Simulation summary

Q: What does HSE06 give for a neutral Al interstitial in GaAl7As4Sb4 (space group R3) (32-atom cell, from the pure elements) (remark: doubtful: it includes the strain energy of another functional's geometry)?
A: The E_f is 1.94 eV.

Task: estimate the HSE06 result for nickel at the chromium position in TaNb₂CrN₂ (space group P4/nmm) (on 1 of 8 sublattice sites).
Answer: DOS within ~0.4 eV of E_F 0.414 states/eV per atom

Q: What does HSE06 give for Sr substituting for Nb in C15 NbCr2 (space group Fd-3m) (1 in 8)?
A: The DOS within ~0.4 eV of E_F is 0.548 states/eV per atom.

Q: What does r2SCAN give for the Fe₂Co₃Pt₄ (001) surface (space group C2/m) (7.5 Å slab)?
A: The net spin moment is 1.62 μB/atom.

Task: estimate the OFR2 result for a neutral vacant nitrogen site (next to 3 Mo and 3 W) in Ta₂W₂MoN₅ (space group P6̄m2) (40-atom supercell, elemental reference states).
Answer: E_f 0.45 eV

Task: estimate the HSE06 result for the TiMo₃ (010) surface (space group Cmmm) (4.5 Å slab) (remark: doubtful: it includes the strain energy of another functional's geometry).
Answer: E_surf 2.86 J/m^2

Task: estimate the PET-OMAD-S (machine-learned potential) result for a neutral Ca-on-Mg antisite in Ca2MgAu (space group P4/mmm) (32-atom cell, from the pure elements).
Answer: E_f 0.39 eV

Task: estimate the PET-OMat-S (machine-learned potential) result for Mo2RuNi (space group I4/mmm).
Answer: lowest zone-center optical phonon frequency (negative if imaginary) 155.5 cm-1

Task: estimate the EAM (force field) result for FeNi₅ (space group Pmmm).
Answer: bulk modulus K 219 GPa

Task: estimate the HISS result for the (10-10) surface of Y6MnSn2 (space group P-62m) (20.9 Å film).
Answer: DOS within ~0.2 eV of E_F 0.416 states/eV per atom, spin polarization near the Fermi level -73.21 % and max. atomic spin moment m_s 4.541 Bohr magnetons

Q: What does HSE06 give for a neutral vacant sulfur site (3-fold site) in Ta₄AlS₈ (space group I4̄m2) (26-atom supercell, elemental reference states) (remark: doubtful: it includes the strain energy of another functional's geometry)?
A: The E_f is 3.58 eV.

Q: What does r2SCAN give for the Tl₂ZrF₆ (101̄0) surface (space group P3̄m1) (5.3 Å slab)?
A: The electron affinity (EA) is 1.77 eV.

Q: What does r2SCAN+rVV10 give for silver at the manganese position in G-phase MnAl₁₂ (on 1 of 4 sublattice sites)?
A: The DOS within ~0.4 eV of E_F is 0.308 states/eV per atom.

Task: estimate the r2SCAN result for neutral antisite niobium on the rhodium sublattice in Nb₂RhAu₂ (space group Immm) (supercell of 35 atoms).
Answer: DOS within ~0.4 eV of E_F 0.770 states/eV per atom

Q: What does optB88-vdW give for the Nb₃Si₂ (100) surface (space group P4/mbm) (6.7 Å slab)?
A: The work function φ is 4.61 eV.

Q: What does PBEsol give for the (001) surface of Tl2CO3 (space group C2/m) (12.8 Å film)?
A: The electron affinity (EA) is 2.78 eV.

Q: What does r2SCAN+rVV10 give for nickel at the magnesium position in MgY₂N (space group P6₃/mmc) (on 1 of 8 sublattice sites) (remark: doubtful: it includes the strain energy of another functional's geometry)?
A: The substitution energy E_sub is 1.12 eV.

Q: What does vdW-DF-cx give for a neutral vacant tin site (next to 3 Si and 1 Sn) in Sn₂Si₅ (space group C2/m) (tin-rich, 42 atoms/cell) (remark: doubtful: it includes the strain energy of another functional's geometry)?
A: The E_f is 2.54 eV.

Q: What does rev-vdW-DF2 give for a (100)-oriented film of LaIrAl₃ (≈9-Å-thick layer)?
A: The work function φ is 3.94 eV.

Task: estimate the HSE06 result for BaCa₄Mg (space group P4/mmm).
Answer: DOS within ~0.4 eV of E_F 0.902 states/eV per atom

Task: estimate the r2SCAN+D3(BJ) result for a sheet of TiTe2 (space group P63mc) (4 layers).
Answer: mean distance to the closest neighbouring atom 2.763 Å, thickness between the outermost atoms 23.83 Å and average layer-to-layer distance 6.797 Å

Q: What does LDA give for Cs₂AgNbS₄ (space group Fddd)?
A: The calculated minimum direct band gap is 2.306 eV.

Q: What does r2SCAN give for strontium at the cesium position (10-fold site) in Cs₃MnF₇ (space group P4/mbm) (on 1 of 12 sublattice sites)?
A: The lattice constant a is 8.321 Å, the unit cell dimension c is 6.122 Å, the average of the 10 shortest interatomic distances from the doping site is 2.741 Å and the lattice volume change on a per-atom basis is -2.194 %.

Task: estimate the r2SCAN result for titanium at the tantalum position in HfTa₂Nb₂C₅ (space group R3̄m) (on 1 of 8 sublattice sites).
Answer: DOS within ~0.4 eV of E_F 0.282 states/eV per atom